crystal	case	functional	remark	segregation energy at the most stable site, relative to a substitutional site in bulk W (negative = favorable segregation) [eV]
Sn at the Σ3 (111)[1-10] symmetric tilt grain boundary of bcc W	one solute per 0.70 nm² of boundary area	RPBE	the same calculation in r2SCAN missed its lab check	-1.54